Simulation summary

We ran DFT-r2SCAN on hexagonal InAu2La (No. 194) and found that its heat of formation is -0.77 eV/atom.